Calculated properties

r2SCAN meta-GGA predicts that titanium molybdenum hydride (TiMoH₄) (R3̄m) has a formation energy from the elements of -0.2 eV atom⁻¹. r2SCAN meta-GGA predicts that Mg2NBr (Pmc21) (no spin) has a formation energy from the elements of -1.1 eV atom⁻¹. HSE06 hybrid DFT gives Th₂COF₂ (P4̄m2) a formation energy from the elements of -3.0 eV atom⁻¹. r2SCAN meta-GGA predicts that Th₃Be₂Ge₃H (P6̄2m) has a formation energy from the elements of -0.7 eV atom⁻¹. r2SCAN+rVV10 predicts that Sb2Te (P-3m1) has a formation energy from the elements of 0.0 eV atom⁻¹. r2SCAN meta-GGA gives Ti₄NbC₄N (Imm2) a formation energy from the elements of -1.1 eV atom⁻¹. r2SCAN meta-GGA predicts that UBe16C9 (R-3m) has a formation energy from the elements of -0.3 eV atom⁻¹. r2SCAN meta-GGA predicts that ZnGeP2S6 (R3) has a formation energy from the elements of -0.4 eV atom⁻¹. r2SCAN meta-GGA gives tetragonal Nb₄N₃ a formation energy from the elements of -1.1 eV atom⁻¹. r2SCAN+rVV10 predicts that ScCrS3 (R3c) has a formation energy from the elements of -1.6 eV atom⁻¹. r2SCAN+rVV10 predicts that Rb₃PdC₂F (P4/mmm) has a formation energy from the elements of -0.8 eV atom⁻¹. r2SCAN meta-GGA predicts that potassium platinum hydride (K₃PtH₆) (P3̄m1) has a formation energy from the elements of -0.4 eV atom⁻¹. r2SCAN meta-GGA predicts that Y₂PaC₂H₃ (R3̄m) has a formation energy from the elements of -0.7 eV atom⁻¹. r2SCAN meta-GGA gives nickel beryllium boride (Ni₄BeB₄) (C2/c) a formation energy from the elements of -0.2 eV atom⁻¹. r2SCAN+rVV10 gives Cs₂TeO₃ (P321) a formation energy from the elements of -1.7 eV atom⁻¹. r2SCAN+rVV10 gives SO₂ (P4₁2₁2) a formation energy from the elements of -1.1 eV atom⁻¹. r2SCAN+rVV10 gives CsCu3ZnTe3 (R3m) a formation energy from the elements of -0.3 eV atom⁻¹. r2SCAN meta-GGA predicts that the Ni-Pd-Zn compound NiPdZn₂ (I4/mmm) has a formation energy from the elements of -0.4 eV atom⁻¹. r2SCAN+rVV10 gives Zr3Te4 (P63/m) a formation energy from the elements of -1.1 eV atom⁻¹. vdW-DF-cx predicts that Nb₂S₂BrCl (P3m1) has a formation energy from the elements of -1.2 eV atom⁻¹. r2SCAN meta-GGA predicts that MgSc2S4 (P-3m1) has a formation energy from the elements of -2.0 eV atom⁻¹. When Si2ON2 (sinoite, Cmc21) is measured, the formation enthalpy is -887.5 kJ/mol (298.15 K). r2SCAN meta-GGA predicts that Si₂ON₂ (Pbcn) has a formation energy from the elements of -1.8 eV atom⁻¹. r2SCAN meta-GGA gives Ca₂BN₂Cl (R3̄m) a formation energy from the elements of -1.8 eV atom⁻¹. r2SCAN meta-GGA predicts that osmium rhodium silicide (Os₃RhSi₄) (Im3̄m) has a formation energy from the elements of -0.4 eV atom⁻¹. r2SCAN meta-GGA gives RbFeH3 (P63/mmc) a formation energy from the elements of -0.1 eV atom⁻¹. r2SCAN meta-GGA predicts that the W-Os-Al compound WOsAl (P4/nmm) has a formation energy from the elements of -0.2 eV atom⁻¹. r2SCAN+rVV10 predicts that NaAsS₂ (P2₁/c) has a formation energy from the elements of -0.7 eV atom⁻¹. r2SCAN meta-GGA gives MoSe₂S₂ (R3̄) a formation energy from the elements of -0.1 eV atom⁻¹. r2SCAN+rVV10 gives barium platinum phosphide (BaPtP₂) (Cmcm) a formation energy from the elements of -1.0 eV atom⁻¹. When Cd(OH)2 (P-3m1) is measured, the formation enthalpy is -560.7 kJ/mol (hexagonal, 298 K). r2SCAN+D4 gives Cd(OH)2 (P-3m1) a formation energy from the elements of -1.2 eV atom⁻¹. r2SCAN meta-GGA predicts that Th3Mg2Si3 (P63/mcm) has a formation energy from the elements of -0.4 eV atom⁻¹. r2SCAN meta-GGA predicts that RuAs (Pnma) has a formation energy from the elements of -0.3 eV atom⁻¹.